BaZn4Ge2Si in P4/mmm, tetragonal / r2SCAN / D(E) averaged from about 0.2 eV below to about 0.2 eV above EF: 0.228 states/eV per atom
CuBiTe in Pmn2_1, orthorhombic / HSE06 (remark: doubtful) / D(E) averaged from about 0.2 eV below to about 0.2 eV above EF: 0.283 states/eV per atom
HfCo2In in Fm-3m, cubic / optB86b-vdW / D(E) averaged from about 0.2 eV below to about 0.2 eV above EF: 0.427 states/eV per atom / ⟨vF⟩: 3.804 10⁵ m/s / near-EF spin polarization: 62.93 % / maximum site-projected spin moment: 0.602 μ_B
Si3CGe2 in I-4m2, tetragonal, [110] axis strained uniaxially by -1.2% / optPBE-vdW / D(E) averaged from about 0.2 eV below to about 0.2 eV above EF: 0.055 states/eV per atom / strain energy: 1.084 meV per atom / uniaxial normal stress (compression negative): -1.585 GPa
HfZrSi2As2 in P4mm, tetragonal / PBEsol (remark: doubtful) / D(E) averaged from about 0.2 eV below to about 0.2 eV above EF: 0.321 states/eV per atom
Nb5Ni in Cmmm, +2% biaxial strain in the (001) plane / WC / D(E) averaged from about 0.2 eV below to about 0.2 eV above EF: 1.067 states/eV per atom
Ta3W2Mo in P4/mmm / LDA (VWN) / D(E) averaged from about 0.2 eV below to about 0.2 eV above EF: 0.715 states/eV per atom
CdHgSe2 in P4/mmm, tetragonal / PBEsol+D3(BJ) / D(E) averaged from about 0.2 eV below to about 0.2 eV above EF: 0.325 states/eV per atom / ⟨vF⟩: 6.469 10⁵ m/s
Ru2AlP in P4/mmm, tetragonal / HISS / D(E) averaged from about 0.2 eV below to about 0.2 eV above EF: 0.122 states/eV per atom
Zr3C in Immm, orthorhombic / MS1 / D(E) averaged from about 0.2 eV below to about 0.2 eV above EF: 0.845 states/eV per atom / ⟨vF⟩: 2.885 10⁵ m/s
Nb2W2CN3 in P3m1, trigonal / optB88-vdW / D(E) averaged from about 0.2 eV below to about 0.2 eV above EF: 0.265 states/eV per atom
rutile TaO2 in P42/mnm / WC / D(E) averaged from about 0.2 eV below to about 0.2 eV above EF: 0.406 states/eV per atom